DFT results

r2SCAN+rVV10 gives AgGa3P2Te2 (space group P-4m2) a ρ of 5.33 g/cc, an energy above the convex hull of competing phases of 62 meV per atom and a cohesive energy per atom of 3.39 eV per atom.
r2SCAN+rVV10 gives AgP2Te6V (space group P1) an exfoliation energy per unit area of 16.8 meV/Å^2.
HSE06 gives Cs2W(O2)4 (space group P21/c) a calculated band gap of 4.21 eV.
r²SCAN predicts that the BCu2GaS4 (101) surface (space group I-4) has a γ_surf of 0.49 J/m^2.
RPBE predicts that the Si2Ti3 (211) surface (space group P4/mbm) has a RPBE molecular adsorption energy of N2 of -1.59 eV.
r²SCAN predicts that the IrSiV6 (321) surface (space group Pm-3) has a γ_surf of 3.01 J/m^2.
r²SCAN gives AuFe (space group P4/mmm) a G-modulus of 50 GPa and an elastic modulus (E) of 135 GPa.
r2SCAN+rVV10 predicts that Ba3Bi5In4KLa (space group Pc) has a ρ of 7.09 g/cc, an energy above the convex hull of competing phases of 41 meV per atom, a cohesive energy per atom of 3.26 eV per atom and a Fermi-level density of states of 0.64 per eV per atom.